DFT results

TiRuPdAl in P4mm by r2SCAN -> states at the Fermi level per eV per atom of its element (Ti 3d) 0.80, states at the Fermi level per eV per atom of its element (Ru 4d) 0.47, states at the Fermi level per eV per atom of its element (Pd 4d) 0.22, states at the Fermi level per eV per atom of its element (Al 3p) 0.21
orthorhombic TiCu<sub>6</sub>Zn<sub>6</sub> in Immm, No. 71 by r2SCAN -> states at the Fermi level per eV per atom of its element (Ti 3d) 1.71, states at the Fermi level per eV per atom of its element (Cu 3d) 0.090, states at the Fermi level per eV per atom of its element (Zn 3d) 0.009